Calculated properties

Crystal; Symmetry; System; Functional; Remark; Surface energy [J/m²]
NiAs-type CrSb; P63/mmc; (10-10) surface, 3.5 Å film; PET-OMat-S (machine-learned potential); -; 0.86
tetragonal copper mercury iodide; -; (1 0 1) slab, 5.6 Å thick layer; GGA-PBE; -; 0.06
NbWSi4; C2/m; (1 0 0) slab, 16.1 Å thick layer; rev-vdW-DF2; doubtful: it includes the strain energy of another functional's geometry; 2.27
Li2AgBr3; C2/m; (0 1 0) slab, 12.0 Å thick layer; PBE+D3; -; 0.43
wolframite-type ScTaO4; P2/c; (010) surface, 11.3 Å film; WC; doubtful: it includes the strain energy of another functional's geometry; 1.01
YSc3InN5; I4mm; (1 1 0) slab, 6.9 Å thick layer; GGA-PBEsol; -; 1.09
HfZr; P-6m2; (11-20) slab, 4.8 Å thick layer; r²SCAN; -; 1.86
alpha′-Ag3In; Pm-3m; (1 1 1) slab, 4.9 Å thick layer; PET-OMAD-S (machine-learned potential); -; 0.78
Na3Sn; I4/mmm; (100) surface, 7.2 Å film; GGA-PBEsol; -; 0.35
purple gold (Al2Au); -; (1 1 1) slab, 17.3 Å thick layer; EAM (force field); -; 0.71
β-lithium sulfate; -; (1 0 0) slab, 8.1 Å thick layer; r2SCAN+D4; doubtful: it includes the strain energy of another functional's geometry; 0.40
CdHgS2; Pmn2_1; (1 0 0) slab, 4.2 Å thick layer; RPBE; doubtful: it includes the strain energy of another functional's geometry; 0.08
Pb2SSe; Pmmn; (100) surface, 6.5 Å film; GGA-PBE; -; 0.53
LiCu2Cd; P6_3/mmc; (10-10) slab, 11.0 Å thick layer; GGA-PBE; doubtful: it includes the strain energy of another functional's geometry; 1.10
V2MnCo; P4/mmm; (1 1 0) slab, 6.1 Å thick layer; GGA-PBEsol; -; 2.79
BaSrF2I2; P2_1/m; (0 1 0) slab, 6.8 Å thick layer; GGA-PBEsol; -; 0.33